According to GGA-PBEsol, Si substituting for N in wurtzite gallium nitride (#186) (sublattice concentration 1/18) (remark: doubtful: the moment doesn't fit the electron count, so bands are partly filled on this k-mesh) has a net spin moment of the cell of 0.755 μB and a largest spin moment on one atom of 0.226 μB. At the GGA-PBEsol level, sodium thioarsenate (Na3AsS4) (#114) shows a mean electronic relative permittivity of 4.761 and a long-wavelength refractive index (mean over directions) of 2.182. At the GGA-PBE level, the (11-20) surface of ordered Sn0.25Si0.75 (#156) (4.0 Å layer with hydrogen surface passivation) shows an ionization potential of 5.4 eV. According to GGA-PBE, the (010) surface of silver(II,III) oxide (Ag3O4) (#14) (4.6-Å-thick slab) has a surface energy of 0.9 J/m². According to MACE-MPA-0 (machine-learned potential), Ag3Pd (#221) has a bulk modulus of 100 GPa. According to PET-MAD-S 1.6 (machine-learned potential), AuPt3 (#221) has an elastic Debye temperature of 192.9 K. At the GGA-PBE level, Ni3PtPd2Au2 (Fmm2) (remark: doubtful: the average over energy may be far from the value at the Fermi level itself, and can even change the other way) shows a density of states within about 0.4 eV of the Fermi level of 1.376 states/eV per atom and a spin polarisation near the Fermi level of -55.19 %. According to PET-MAD-S 1.6+D3(BJ) (machine-learned potential), a 2D sheet of 2H-tin disulfide (1L nanosheet) has a cleavage energy of 0.3 J/m².